The Nb$_{\mathrm{Sc}}$ defect (8-fold site) in hexagonal Sc$_{5}$Ge$_{3}$ (space group P6$_{3}$/mcm) (doped with 10% niobium) was studied in HSEsol, where its density of states within about 0.4 eV of the Fermi level equals 0.421 states/eV per atom.